Relaxed structures from a DFT study of these cases:
- H2 adsorbed on hydroxylated monoclinic ZrO2(-111), with 4.5 bridging OH per nm², carrying the product of O-H* + MoO2Br2 → O-MoO2Br* + HBr
- the reaction MoO2Br* + H2 → MoHO2* + HBr on hydroxylated monoclinic ZrO2(-111), with 4.5 bridging OH per nm², carrying the product of O-H* + MoO2Br2 → O-MoO2Br* + HBr
- the reaction MoO2Br* + H2 → (MoO2Br·H2)* (with its H-H bond parted) on hydroxylated monoclinic ZrO2(-111), with 4.5 bridging OH per nm², carrying the product of O-H* + MoO2Br2 → O-MoO2Br* + HBr
- the reaction MoO2Br* + H2 → MoHOBr(OH)* on hydroxylated monoclinic ZrO2(-111), with 4.5 bridging OH per nm², carrying the product of O-H* + MoO2Br2 → O-MoO2Br* + HBr

They can include metastable forms and reference structures, such as a clean host or a free molecule. Learned potentials proposed many of the starting structures, and made any amorphous part.

A slab (BrH13MoO80Zr36), relaxed in r2SCAN+rVV10 with the first 45 atoms held:
131
Lattice="11.9703 0 0 -4.9808 11.1149 0 0 0 30" pbc="T T F"
H 0.136 2.003 6.001
H 6.455 5.707 6.001
H 0.808 9.414 6
H 7.439 2.711 6.131
H 1.79 6.416 6.131
H -3.862 10.115 6.135
O -0.314 2.757 6.399
O 6.005 6.461 6.4
O 0.357 10.167 6.4
O 7.946 3.331 6.665
O 2.297 7.037 6.664
O -3.355 10.739 6.665
O 10.665 0.424 7.316
O 5.014 4.129 7.315
O -0.636 7.834 7.316
O 4.149 0.677 7.63
O 8.146 0.699 7.563
Zr 9.684 2.355 7.648
O -1.501 4.382 7.631
O 2.496 4.404 7.561
Zr 4.033 6.059 7.648
O -3.155 8.109 7.562
O 4.819 8.087 7.63
Zr -1.617 9.764 7.648
Zr 3.741 2.632 8.046
Zr -1.91 6.337 8.046
Zr 4.411 10.042 8.046
Zr 6.226 0.108 8.101
Zr 0.575 3.813 8.1
Zr 6.894 7.518 8.101
O 1.751 2.014 8.175
O 8.07 5.719 8.178
O 2.42 9.424 8.178
Zr 0.501 0.4 8.405
Zr 6.821 4.106 8.405
Zr 1.17 7.811 8.405
O 5.89 2.14 8.743
O 0.24 5.845 8.743
O 6.559 9.55 8.743
O -0.659 2.231 9.026
O 5.661 5.936 9.027
O 0.01 9.641 9.027
O 8.57 3.07 9.241
O 2.919 6.775 9.241
O -2.731 10.48 9.241
O 3.793 3 9.988
O -1.855 6.713 9.994
O 4.472 10.437 9.978
O 6.682 0.198 10.31
O 1.027 3.899 10.322
O 7.35 7.581 10.315
O 0.24 0.321 10.543
O 6.574 4.023 10.546
O 0.909 7.72 10.54
Zr 5.548 2.029 10.838
Zr -0.095 5.744 10.856
Zr 6.228 9.44 10.859
O -1.406 4.175 11.039
O 4.921 7.868 11.031
O 4.245 0.465 11.051
Zr 0.398 9.741 11.14
Zr -0.269 2.335 11.174
Zr 6.043 6.037 11.175
Zr 8.628 3.568 11.272
Zr 2.974 7.255 11.251
Zr -2.691 10.944 11.27
O 4.082 5.432 11.387
O -1.552 9.132 11.418
O 9.746 1.746 11.454
Zr 8.451 0.146 11.571
Zr 2.776 3.868 11.585
Zr -2.881 7.569 11.592
O 1.797 1.856 11.88
O 8.106 5.574 11.917
O 2.463 9.283 11.858
O 7.298 1.997 12.1
O 1.648 5.7 12.114
O -4.002 9.391 12.06
O 4.572 2.952 12.431
O 5.197 10.304 12.434
O -1.101 6.618 12.464
O -0.193 2.862 13.191
O 6.076 6.446 13.211
O 0.459 10.197 13.154
O 3.332 7.346 13.383
O 8.941 3.672 13.493
O -2.342 11.022 13.463
O 8.134 0.051 13.68
O 2.455 3.741 13.678
O -3.195 7.479 13.707
Zr 1.539 1.748 14.025
Zr 2.213 9.171 14.004
Zr 7.821 5.486 14.074
O 0.211 0.188 14.187
Zr 7.676 2.049 14.239
Zr 2.132 5.797 14.321
O 0.929 7.615 14.284
Zr 4.554 3.247 14.388
Zr -1.077 7.046 14.408
Zr -3.605 9.476 14.383
Zr 5.251 10.658 14.438
O 6.603 3.847 14.503
O 5.74 1.444 14.561
O 6.386 8.873 14.657
Zr -0.589 10.951 14.701
Zr -1.203 3.693 14.776
O 4.17 5.213 14.786
O 0.178 5.269 14.815
Zr 4.954 7.251 14.792
O 9.741 1.683 14.877
O -1.487 9.011 14.932
O 3.314 1.706 15.134
O -2.332 5.501 15.129
O 3.956 9.151 15.108
O 0.52 2.635 15.647
O 1.158 10.055 15.704
O 6.704 6.354 15.767
O 3.004 6.842 16.023
H 1.692 10.711 16.175
O -3.493 10.016 16.321
O 7.77 1.484 16.42
H 7.207 6.881 16.396
H 2.561 7.598 16.428
H 0.734 2.621 16.581
O 10.401 0.111 16.706
H -4.267 10.438 16.714
O 10.171 3.18 16.844
Mo 9.45 1.564 16.986
H -1.524 10.722 17.05
H -0.825 10.964 17.205
Br 9.146 1.44 19.398

A slab (BrH13MoO80Zr36), relaxed in r2SCAN+rVV10 with the first 45 atoms held:
131
Lattice="11.9703 0 0 -4.9808 11.1149 0 0 0 30" pbc="T T F"
H 0.136 2.003 6.001
H 6.455 5.707 6.001
H 0.808 9.414 6
H 7.439 2.711 6.131
H 1.79 6.416 6.131
H -3.862 10.115 6.135
O -0.314 2.757 6.399
O 6.005 6.461 6.4
O 0.357 10.167 6.4
O 7.946 3.331 6.665
O 2.297 7.037 6.664
O -3.355 10.739 6.665
O 10.665 0.424 7.316
O 5.014 4.129 7.315
O -0.636 7.834 7.316
O 4.149 0.677 7.63
O 8.146 0.699 7.563
Zr 9.684 2.355 7.648
O -1.501 4.382 7.631
O 2.496 4.404 7.561
Zr 4.033 6.059 7.648
O -3.155 8.109 7.562
O 4.819 8.087 7.63
Zr -1.617 9.764 7.648
Zr 3.741 2.632 8.046
Zr -1.91 6.337 8.046
Zr 4.411 10.042 8.046
Zr 6.226 0.108 8.101
Zr 0.575 3.813 8.1
Zr 6.894 7.518 8.101
O 1.751 2.014 8.175
O 8.07 5.719 8.178
O 2.42 9.424 8.178
Zr 0.501 0.4 8.405
Zr 6.821 4.106 8.405
Zr 1.17 7.811 8.405
O 5.89 2.14 8.743
O 0.24 5.845 8.743
O 6.559 9.55 8.743
O -0.659 2.231 9.026
O 5.661 5.936 9.027
O 0.01 9.641 9.027
O 8.57 3.07 9.241
O 2.919 6.775 9.241
O -2.731 10.48 9.241
O 3.796 3.008 9.981
O -1.86 6.703 9.992
O 4.474 10.425 9.991
O 6.69 0.194 10.319
O 1.023 3.904 10.311
O 7.354 7.597 10.329
O 0.238 0.314 10.546
O 6.571 4.02 10.545
O 0.909 7.724 10.544
Zr 5.555 2.027 10.835
Zr -0.092 5.741 10.844
Zr 6.224 9.446 10.87
O 4.249 0.466 11.027
O -1.408 4.169 11.044
O 4.92 7.873 11.026
Zr -0.275 2.334 11.166
Zr 6.039 6.041 11.173
Zr 0.389 9.748 11.172
Zr 8.626 3.557 11.277
Zr 2.969 7.264 11.256
Zr -2.681 10.959 11.254
O 9.743 1.733 11.449
O 4.085 5.44 11.394
O -1.566 9.129 11.401
Zr 8.451 0.136 11.589
Zr 2.774 3.875 11.568
Zr -2.879 7.563 11.591
O 1.791 1.874 11.853
O 8.096 5.562 11.913
O 2.454 9.286 11.88
O 7.294 1.987 12.105
O 1.646 5.703 12.104
O -3.995 9.403 12.11
O 4.564 2.95 12.413
O -1.107 6.598 12.448
O 5.215 10.291 12.472
O -0.205 2.829 13.19
O 6.078 6.484 13.211
O 0.42 10.173 13.189
O 3.327 7.349 13.385
O -2.305 11.066 13.389
O 8.933 3.652 13.494
O 8.125 0.043 13.697
O 2.447 3.753 13.659
O -3.219 7.456 13.693
Zr 1.547 1.763 14
Zr 2.176 9.18 14.02
Zr 7.822 5.476 14.065
O 0.24 0.181 14.212
Zr 7.645 2.027 14.251
Zr 2.14 5.797 14.314
O 0.935 7.585 14.3
Zr -3.564 9.496 14.318
Zr 4.556 3.254 14.365
Zr -1.069 6.993 14.386
O 6.592 3.842 14.477
Zr 5.271 10.662 14.484
O 5.704 1.429 14.576
Zr -1.215 3.662 14.777
O 0.192 5.22 14.825
O 4.172 5.224 14.776
Zr 4.958 7.246 14.799
O -1.482 8.927 14.811
O 6.486 8.907 14.821
Zr -0.701 10.951 14.791
O 9.732 1.668 14.891
O 3.296 1.781 15.135
O -2.338 5.475 15.124
O 3.981 9.139 15.086
O 0.503 2.566 15.67
O 1.09 10.03 15.732
O 6.69 6.31 15.768
O 3.021 6.84 16.031
O -2.711 10.552 16.012
H 1.602 10.68 16.232
H 1.793 0.169 16.42
O 7.739 1.52 16.43
H 7.188 6.832 16.404
H 2.578 7.594 16.438
H 0.898 2.92 16.47
O 10.33 0.11 16.74
O 10.149 3.19 16.845
Mo 9.415 1.581 17.011
H 4.781 0.939 17.39
H 4.455 0.301 17.601
Br 9.079 1.49 19.42

A slab (BrH11MoO80Zr36), relaxed in r2SCAN+rVV10 with the first 45 atoms held:
129
Lattice="11.9703 0 0 -4.9808 11.1149 0 0 0 30" pbc="T T F"
H 0.136 2.003 6.001
H 6.455 5.707 6.001
H 0.808 9.414 6
H 7.439 2.711 6.131
H 1.79 6.416 6.131
H -3.862 10.115 6.135
O -0.314 2.757 6.399
O 6.005 6.461 6.4
O 0.357 10.167 6.4
O 7.946 3.331 6.665
O 2.297 7.037 6.664
O -3.355 10.739 6.665
O 10.665 0.424 7.316
O 5.014 4.129 7.315
O -0.636 7.834 7.316
O 4.149 0.677 7.63
O 8.146 0.699 7.563
Zr 9.684 2.355 7.648
O -1.501 4.382 7.631
O 2.496 4.404 7.561
Zr 4.033 6.059 7.648
O -3.155 8.109 7.562
O 4.819 8.087 7.63
Zr -1.617 9.764 7.648
Zr 3.741 2.632 8.046
Zr -1.91 6.337 8.046
Zr 4.411 10.042 8.046
Zr 6.226 0.108 8.101
Zr 0.575 3.813 8.1
Zr 6.894 7.518 8.101
O 1.751 2.014 8.175
O 8.07 5.719 8.178
O 2.42 9.424 8.178
Zr 0.501 0.4 8.405
Zr 6.821 4.106 8.405
Zr 1.17 7.811 8.405
O 5.89 2.14 8.743
O 0.24 5.845 8.743
O 6.559 9.55 8.743
O -0.659 2.231 9.026
O 5.661 5.936 9.027
O 0.01 9.641 9.027
O 8.57 3.07 9.241
O 2.919 6.775 9.241
O -2.731 10.48 9.241
O 3.794 3.005 9.983
O -1.861 6.7 9.993
O 4.472 10.425 9.991
O 6.689 0.192 10.318
O 1.023 3.904 10.314
O 7.354 7.597 10.327
O 0.238 0.313 10.546
O 6.571 4.02 10.544
O 0.91 7.723 10.544
Zr 5.554 2.026 10.834
Zr -0.091 5.74 10.846
Zr 6.224 9.444 10.87
O 4.249 0.467 11.033
O -1.406 4.168 11.05
O 4.918 7.874 11.026
Zr -0.275 2.333 11.167
Zr 6.04 6.041 11.171
Zr 0.39 9.745 11.168
Zr 8.624 3.557 11.277
Zr 2.969 7.262 11.258
Zr -2.683 10.957 11.254
O 9.741 1.734 11.448
O 4.084 5.441 11.393
O -1.566 9.128 11.396
Zr 8.449 0.136 11.589
Zr 2.775 3.875 11.573
Zr -2.879 7.563 11.594
O 1.791 1.873 11.857
O 8.096 5.562 11.912
O 2.454 9.283 11.885
O 7.292 1.989 12.105
O 1.647 5.702 12.109
O -3.996 9.399 12.112
O 4.575 2.962 12.415
O -1.102 6.603 12.45
O 5.213 10.298 12.466
O -0.207 2.819 13.193
O 6.083 6.487 13.203
O 0.42 10.164 13.184
O 3.327 7.345 13.392
O -2.317 11.061 13.386
O 8.914 3.651 13.49
O 8.123 0.043 13.696
O 2.452 3.747 13.664
O -3.222 7.447 13.695
Zr 1.544 1.756 14.006
Zr 2.17 9.182 14.028
Zr 7.822 5.484 14.068
O 0.239 0.173 14.232
Zr 7.645 2.028 14.253
Zr 2.146 5.793 14.325
O 0.94 7.584 14.324
Zr -3.57 9.485 14.33
Zr 4.558 3.243 14.369
Zr -1.067 6.986 14.39
Zr 5.264 10.657 14.478
O 5.702 1.424 14.552
O 6.602 3.84 14.562
Zr -1.215 3.657 14.778
O 0.198 5.213 14.823
O 4.178 5.213 14.794
Zr 4.959 7.256 14.789
O -1.481 8.923 14.791
O 6.465 8.888 14.766
Zr -0.707 10.942 14.772
O 9.73 1.668 14.887
O 3.3 1.771 15.142
O -2.328 5.46 15.111
O 3.968 9.148 15.095
O 0.504 2.569 15.671
O 1.071 10.057 15.744
O 6.683 6.331 15.771
O 3.034 6.835 16.04
O -2.693 10.545 16.007
H 1.596 10.722 16.212
H 1.811 0.152 16.432
O 7.739 1.504 16.43
H 6.49 5.619 16.391
H 2.592 7.589 16.447
H 0.887 2.9 16.485
O 10.336 0.107 16.735
O 10.146 3.185 16.845
Mo 9.417 1.572 17.008
Br 9.093 1.484 19.417

A slab (H12MoO80Zr36), relaxed in r2SCAN+rVV10 with the first 45 atoms held:
129
Lattice="11.9703 0 0 -4.9808 11.1149 0 0 0 30" pbc="T T F"
H 0.136 2.003 6.001
H 6.455 5.707 6.001
H 0.808 9.414 6
H 7.439 2.711 6.131
H 1.79 6.416 6.131
H -3.862 10.115 6.135
O -0.314 2.757 6.399
O 6.005 6.461 6.4
O 0.357 10.167 6.4
O 7.946 3.331 6.665
O 2.297 7.037 6.664
O -3.355 10.739 6.665
O 10.665 0.424 7.316
O 5.014 4.129 7.315
O -0.636 7.834 7.316
O 4.149 0.677 7.63
O 8.146 0.699 7.563
Zr 9.684 2.355 7.648
O -1.501 4.382 7.631
O 2.496 4.404 7.561
Zr 4.033 6.059 7.648
O -3.155 8.109 7.562
O 4.819 8.087 7.63
Zr -1.617 9.764 7.648
Zr 3.741 2.632 8.046
Zr -1.91 6.337 8.046
Zr 4.411 10.042 8.046
Zr 6.226 0.108 8.101
Zr 0.575 3.813 8.1
Zr 6.894 7.518 8.101
O 1.751 2.014 8.175
O 8.07 5.719 8.178
O 2.42 9.424 8.178
Zr 0.501 0.4 8.405
Zr 6.821 4.106 8.405
Zr 1.17 7.811 8.405
O 5.89 2.14 8.743
O 0.24 5.845 8.743
O 6.559 9.55 8.743
O -0.659 2.231 9.026
O 5.661 5.936 9.027
O 0.01 9.641 9.027
O 8.57 3.07 9.241
O 2.919 6.775 9.241
O -2.731 10.48 9.241
O 3.794 3.005 9.984
O -1.86 6.702 9.994
O 4.473 10.424 9.991
O 6.688 0.193 10.318
O 1.025 3.904 10.313
O 7.354 7.599 10.327
O 0.238 0.312 10.546
O 6.571 4.02 10.544
O 0.909 7.722 10.544
Zr 5.553 2.027 10.835
Zr -0.091 5.74 10.847
Zr 6.225 9.444 10.87
O 4.249 0.466 11.034
O -1.407 4.169 11.042
O 4.918 7.875 11.027
Zr -0.275 2.333 11.163
Zr 6.04 6.043 11.17
Zr 0.39 9.744 11.168
Zr 8.624 3.56 11.274
Zr 2.968 7.261 11.258
Zr -2.683 10.955 11.255
O 9.741 1.735 11.444
O 4.084 5.441 11.394
O -1.567 9.127 11.396
Zr 8.447 0.137 11.587
Zr 2.775 3.875 11.575
Zr -2.879 7.562 11.596
O 1.792 1.872 11.857
O 8.094 5.567 11.908
O 2.453 9.281 11.882
O 7.293 1.99 12.107
O 1.648 5.701 12.111
O -3.996 9.398 12.114
O 4.578 2.962 12.417
O -1.103 6.599 12.453
O 5.212 10.301 12.47
O -0.198 2.837 13.183
O 6.083 6.489 13.203
O 0.418 10.159 13.185
O 3.328 7.349 13.393
O -2.316 11.06 13.387
O 8.909 3.662 13.478
O 8.105 0.035 13.69
O 2.455 3.746 13.666
O -3.222 7.444 13.7
Zr 1.549 1.756 14.004
Zr 2.171 9.179 14.027
Zr 7.822 5.485 14.067
O 0.239 0.178 14.231
Zr 7.66 2.026 14.246
Zr 2.145 5.791 14.328
O 0.939 7.578 14.325
Zr -3.573 9.485 14.334
Zr 4.565 3.242 14.372
Zr -1.065 6.977 14.395
Zr 5.256 10.681 14.471
O 5.71 1.421 14.563
O 6.609 3.837 14.572
O 9.734 1.664 14.82
Zr -1.222 3.632 14.765
O 0.203 5.203 14.832
O 4.18 5.213 14.798
Zr 4.962 7.265 14.789
O -1.482 8.917 14.795
O 6.466 8.894 14.775
Zr -0.704 10.939 14.771
O 3.302 1.771 15.141
O -2.325 5.444 15.112
O 3.969 9.161 15.097
O 0.493 2.554 15.675
O 1.071 10.049 15.746
O 6.678 6.329 15.774
O 3.038 6.842 16.04
O -2.692 10.547 16.008
H 1.596 10.721 16.203
H 1.815 0.16 16.428
H 0.906 2.953 16.444
H 6.463 5.6 16.365
H 2.595 7.597 16.445
O 7.745 1.51 16.467
O 10.318 0.139 16.795
O 10.136 3.159 16.887
Mo 9.39 1.578 17.098
H 9.135 1.517 18.811

A slab (BrH13MoO80Zr36), relaxed in r2SCAN+rVV10 with the first 45 atoms held:
131
Lattice="11.9703 0 0 -4.9808 11.1149 0 0 0 30" pbc="T T F"
H 0.136 2.003 6.001
H 6.455 5.707 6.001
H 0.808 9.414 6
H 7.439 2.711 6.131
H 1.79 6.416 6.131
H -3.862 10.115 6.135
O -0.314 2.757 6.399
O 6.005 6.461 6.4
O 0.357 10.167 6.4
O 7.946 3.331 6.665
O 2.297 7.037 6.664
O -3.355 10.739 6.665
O 10.665 0.424 7.316
O 5.014 4.129 7.315
O -0.636 7.834 7.316
O 4.149 0.677 7.63
O 8.146 0.699 7.563
Zr 9.684 2.355 7.648
O -1.501 4.382 7.631
O 2.496 4.404 7.561
Zr 4.033 6.059 7.648
O -3.155 8.109 7.562
O 4.819 8.087 7.63
Zr -1.617 9.764 7.648
Zr 3.741 2.632 8.046
Zr -1.91 6.337 8.046
Zr 4.411 10.042 8.046
Zr 6.226 0.108 8.101
Zr 0.575 3.813 8.1
Zr 6.894 7.518 8.101
O 1.751 2.014 8.175
O 8.07 5.719 8.178
O 2.42 9.424 8.178
Zr 0.501 0.4 8.405
Zr 6.821 4.106 8.405
Zr 1.17 7.811 8.405
O 5.89 2.14 8.743
O 0.24 5.845 8.743
O 6.559 9.55 8.743
O -0.659 2.231 9.026
O 5.661 5.936 9.027
O 0.01 9.641 9.027
O 8.57 3.07 9.241
O 2.919 6.775 9.241
O -2.731 10.48 9.241
O 3.795 3.009 9.982
O -1.859 6.702 9.992
O 4.473 10.426 9.991
O 6.689 0.194 10.319
O 1.025 3.904 10.314
O 7.354 7.597 10.327
O 0.237 0.314 10.545
O 6.571 4.02 10.546
O 0.91 7.724 10.544
Zr 5.551 2.029 10.839
Zr -0.09 5.739 10.844
Zr 6.224 9.445 10.87
O 4.248 0.466 11.025
O -1.407 4.169 11.043
O 4.918 7.874 11.021
Zr -0.274 2.335 11.167
Zr 6.04 6.041 11.172
Zr 0.39 9.748 11.166
Zr 8.626 3.556 11.276
Zr 2.97 7.264 11.256
Zr -2.683 10.959 11.251
O 9.744 1.732 11.449
O 4.086 5.441 11.397
O -1.566 9.129 11.399
Zr 8.45 0.136 11.589
Zr 2.779 3.873 11.576
Zr -2.879 7.564 11.59
O 1.791 1.875 11.854
O 8.098 5.562 11.91
O 2.452 9.287 11.882
O 7.296 1.987 12.104
O 1.648 5.703 12.108
O -3.997 9.402 12.109
O 4.56 2.943 12.423
O -1.105 6.599 12.448
O 5.213 10.29 12.473
O -0.205 2.826 13.19
O 6.085 6.499 13.205
O 0.423 10.175 13.183
O 3.323 7.358 13.386
O -2.313 11.063 13.382
O 8.94 3.654 13.491
O 8.124 0.046 13.698
O 2.447 3.75 13.671
O -3.22 7.456 13.692
Zr 1.546 1.761 14.001
Zr 2.172 9.186 14.024
Zr 7.824 5.479 14.061
O 0.237 0.18 14.215
Zr 7.644 2.031 14.248
Zr 2.143 5.8 14.313
O 0.936 7.591 14.316
Zr -3.565 9.495 14.318
Zr 4.556 3.253 14.386
Zr -1.069 6.992 14.385
O 6.594 3.846 14.45
Zr 5.269 10.664 14.485
O 5.707 1.431 14.576
O 4.178 5.235 14.748
Zr -1.214 3.664 14.776
O 0.192 5.221 14.82
Zr 4.96 7.254 14.79
O -1.481 8.928 14.797
O 6.483 8.905 14.823
Zr -0.704 10.947 14.77
O 9.732 1.67 14.891
O 3.296 1.762 15.137
O -2.338 5.477 15.124
O 3.976 9.142 15.09
O 0.503 2.567 15.669
O 1.074 10.056 15.744
O 6.68 6.3 15.769
O 3.031 6.829 16.035
O -2.705 10.545 16.008
H 1.596 10.726 16.208
H 1.798 0.157 16.422
O 7.739 1.529 16.433
H 7.179 6.824 16.403
H 2.589 7.578 16.45
H 0.896 2.913 16.473
O 10.328 0.112 16.74
O 10.153 3.194 16.844
H 5.04 3.89 16.821
H 4.982 3.153 16.947
Mo 9.417 1.586 17.009
Br 9.101 1.498 19.421

A slab (BrH13MoO80Zr36), relaxed in r2SCAN+rVV10 with the first 45 atoms held:
131
Lattice="11.9703 0 0 -4.9808 11.1149 0 0 0 30" pbc="T T F"
H 0.136 2.003 6.001
H 6.455 5.707 6.001
H 0.808 9.414 6
H 7.439 2.711 6.131
H 1.79 6.416 6.131
H -3.862 10.115 6.135
O -0.314 2.757 6.399
O 6.005 6.461 6.4
O 0.357 10.167 6.4
O 7.946 3.331 6.665
O 2.297 7.037 6.664
O -3.355 10.739 6.665
O 10.665 0.424 7.316
O 5.014 4.129 7.315
O -0.636 7.834 7.316
O 4.149 0.677 7.63
O 8.146 0.699 7.563
Zr 9.684 2.355 7.648
O -1.501 4.382 7.631
O 2.496 4.404 7.561
Zr 4.033 6.059 7.648
O -3.155 8.109 7.562
O 4.819 8.087 7.63
Zr -1.617 9.764 7.648
Zr 3.741 2.632 8.046
Zr -1.91 6.337 8.046
Zr 4.411 10.042 8.046
Zr 6.226 0.108 8.101
Zr 0.575 3.813 8.1
Zr 6.894 7.518 8.101
O 1.751 2.014 8.175
O 8.07 5.719 8.178
O 2.42 9.424 8.178
Zr 0.501 0.4 8.405
Zr 6.821 4.106 8.405
Zr 1.17 7.811 8.405
O 5.89 2.14 8.743
O 0.24 5.845 8.743
O 6.559 9.55 8.743
O -0.659 2.231 9.026
O 5.661 5.936 9.027
O 0.01 9.641 9.027
O 8.57 3.07 9.241
O 2.919 6.775 9.241
O -2.731 10.48 9.241
O 3.795 3.008 9.981
O -1.86 6.702 9.992
O 4.473 10.425 9.992
O 6.69 0.193 10.318
O 1.023 3.904 10.312
O 7.353 7.597 10.329
O 0.237 0.314 10.545
O 6.571 4.02 10.545
O 0.91 7.724 10.544
Zr 5.554 2.027 10.835
Zr -0.091 5.74 10.844
Zr 6.224 9.445 10.87
O 4.249 0.467 11.026
O -1.407 4.169 11.045
O 4.919 7.873 11.026
Zr -0.275 2.334 11.167
Zr 6.039 6.041 11.174
Zr 0.39 9.747 11.168
Zr 8.625 3.556 11.277
Zr 2.969 7.263 11.258
Zr -2.682 10.96 11.252
O 9.743 1.732 11.449
O 4.085 5.44 11.395
O -1.566 9.129 11.399
Zr 8.451 0.135 11.591
Zr 2.774 3.875 11.571
Zr -2.879 7.564 11.592
O 1.791 1.876 11.854
O 8.096 5.562 11.913
O 2.453 9.285 11.884
O 7.295 1.987 12.105
O 1.646 5.703 12.106
O -3.996 9.403 12.109
O 4.563 2.95 12.415
O -1.106 6.6 12.448
O 5.214 10.291 12.472
O -0.204 2.826 13.191
O 6.078 6.484 13.211
O 0.423 10.172 13.184
O 3.325 7.35 13.388
O -2.31 11.068 13.383
O 8.933 3.653 13.493
O 8.124 0.043 13.698
O 2.449 3.751 13.663
O -3.222 7.456 13.692
Zr 1.547 1.763 14.003
Zr 2.173 9.183 14.026
Zr 7.821 5.477 14.066
O 0.24 0.18 14.214
Zr 7.645 2.029 14.251
Zr 2.142 5.798 14.317
O 0.936 7.589 14.314
Zr -3.564 9.496 14.318
Zr 4.558 3.252 14.368
Zr -1.069 6.992 14.385
O 6.593 3.842 14.48
Zr 5.271 10.662 14.484
O 5.705 1.429 14.567
Zr -1.215 3.663 14.777
O 0.192 5.22 14.82
O 4.173 5.225 14.774
Zr 4.958 7.247 14.8
O -1.483 8.928 14.796
O 6.484 8.906 14.82
Zr -0.703 10.949 14.773
O 9.733 1.668 14.889
O 3.301 1.774 15.141
O -2.337 5.476 15.123
O 3.978 9.14 15.089
O 0.503 2.569 15.669
O 1.075 10.055 15.744
O 6.689 6.311 15.767
O 3.024 6.836 16.035
O -2.699 10.551 16.007
H 1.597 10.722 16.212
H 1.808 0.163 16.427
O 7.742 1.515 16.431
H 7.186 6.828 16.409
H 2.582 7.589 16.445
H 0.892 2.908 16.478
O 10.334 0.109 16.738
O 10.149 3.191 16.842
Mo 9.418 1.58 17.008
Br 9.105 1.493 19.419
H 3.403 2.676 21.154
H 3.407 1.942 21.259

A slab (BrH13MoO80Zr36), relaxed in r2SCAN+rVV10 with the first 45 atoms held:
131
Lattice="11.9703 0 0 -4.9808 11.1149 0 0 0 30" pbc="T T F"
H 0.136 2.003 6.001
H 6.455 5.707 6.001
H 0.808 9.414 6
H 7.439 2.711 6.131
H 1.79 6.416 6.131
H -3.862 10.115 6.135
O -0.314 2.757 6.399
O 6.005 6.461 6.4
O 0.357 10.167 6.4
O 7.946 3.331 6.665
O 2.297 7.037 6.664
O -3.355 10.739 6.665
O 10.665 0.424 7.316
O 5.014 4.129 7.315
O -0.636 7.834 7.316
O 4.149 0.677 7.63
O 8.146 0.699 7.563
Zr 9.684 2.355 7.648
O -1.501 4.382 7.631
O 2.496 4.404 7.561
Zr 4.033 6.059 7.648
O -3.155 8.109 7.562
O 4.819 8.087 7.63
Zr -1.617 9.764 7.648
Zr 3.741 2.632 8.046
Zr -1.91 6.337 8.046
Zr 4.411 10.042 8.046
Zr 6.226 0.108 8.101
Zr 0.575 3.813 8.1
Zr 6.894 7.518 8.101
O 1.751 2.014 8.175
O 8.07 5.719 8.178
O 2.42 9.424 8.178
Zr 0.501 0.4 8.405
Zr 6.821 4.106 8.405
Zr 1.17 7.811 8.405
O 5.89 2.14 8.743
O 0.24 5.845 8.743
O 6.559 9.55 8.743
O -0.659 2.231 9.026
O 5.661 5.936 9.027
O 0.01 9.641 9.027
O 8.57 3.07 9.241
O 2.919 6.775 9.241
O -2.731 10.48 9.241
O 3.793 2.999 9.988
O -1.855 6.713 9.994
O 4.472 10.436 9.979
O 6.682 0.198 10.31
O 1.027 3.899 10.322
O 7.35 7.58 10.315
O 0.24 0.321 10.543
O 6.574 4.023 10.546
O 0.909 7.72 10.54
Zr 5.548 2.029 10.838
Zr -0.095 5.744 10.856
Zr 6.228 9.44 10.859
O -1.406 4.175 11.039
O 4.922 7.868 11.031
O 4.245 0.465 11.051
Zr 0.398 9.741 11.139
Zr -0.27 2.335 11.174
Zr 6.043 6.037 11.175
Zr 8.628 3.567 11.272
Zr 2.974 7.255 11.251
Zr -2.691 10.944 11.27
O 4.082 5.432 11.387
O -1.552 9.132 11.419
O 9.746 1.746 11.453
Zr 8.451 0.146 11.571
Zr 2.775 3.868 11.585
Zr -2.881 7.569 11.592
O 1.797 1.856 11.88
O 8.106 5.574 11.917
O 2.464 9.283 11.858
O 7.298 1.997 12.1
O 1.648 5.7 12.114
O -4.002 9.391 12.06
O 4.573 2.952 12.431
O 5.198 10.305 12.434
O -1.101 6.619 12.464
O -0.194 2.861 13.192
O 6.075 6.444 13.211
O 0.459 10.197 13.153
O 3.332 7.345 13.383
O 8.94 3.672 13.493
O -2.344 11.022 13.464
O 8.134 0.051 13.68
O 2.455 3.741 13.678
O -3.196 7.479 13.707
Zr 1.539 1.748 14.025
Zr 2.213 9.171 14.004
Zr 7.821 5.485 14.074
O 0.212 0.187 14.193
Zr 7.677 2.049 14.239
Zr 2.132 5.796 14.321
O 0.929 7.615 14.285
Zr 4.554 3.247 14.388
Zr -1.077 7.046 14.408
Zr -3.605 9.474 14.385
Zr 5.25 10.656 14.438
O 6.603 3.847 14.504
O 5.741 1.444 14.56
O 6.384 8.871 14.653
Zr -0.589 10.951 14.7
Zr -1.203 3.693 14.776
O 4.17 5.212 14.786
O 0.177 5.269 14.813
Zr 4.953 7.25 14.792
O 9.741 1.683 14.877
O -1.486 9.012 14.932
O 3.314 1.705 15.133
O -2.332 5.501 15.129
O 3.955 9.15 15.109
O 0.522 2.638 15.647
O 1.157 10.056 15.704
O 6.704 6.355 15.767
O 3.004 6.841 16.024
H 1.691 10.713 16.175
O -3.5 9.998 16.327
O 7.769 1.484 16.42
H 7.208 6.886 16.392
H 2.563 7.597 16.429
H 0.73 2.616 16.582
O 10.399 0.11 16.708
H -4.275 10.415 16.722
O 10.173 3.179 16.844
Mo 9.449 1.563 16.986
H -1.533 10.714 17.054
H -0.836 10.967 17.203
Br 9.143 1.441 19.397
